- reaction AlCpCl2* → AlCl2* + (Cp)* on Al-terminated Al3Ti(110): rev-vdW-DF2 (remark: the saddle has no imaginary mode on a rigid slab) Al-C bond length in the transition state (breaking bond) 2.36 Å, q_ads(TS), net Bader charge -1.28 e, ZPVE correction to the forward barrier height -0.03 eV